Calculated properties

With r2SCAN with HSE06 band edges, we obtain for Al vacancy in AgAlO2 in Pna21 a no. of unpaired electrons for defect charge 0 of 3, a no. of unpaired electrons for defect charge -1 of 2 and a no. of unpaired electrons for defect charge -2 of 1.